Computed values

We ran r2SCAN on r2SCAN+rVV10 geometries on a surface Ir atom (bonded to 9 Ir, and to N of the adsorbate; 0.2 Å above the adsorbate-free surface's top heavy atom) beside reacted N2O (split into N2 (on Ir) and O (on Ir)) on clean Ir(111) (coverage 0.98 × 10¹⁴ cm⁻²) (remark: other products may be lower) and found that its atoms-in-molecules (AIM) charge on Ir in the ground state is 0.16 e and its Bader charge of Ir with the core hole (hole charge included) is 0.01 e.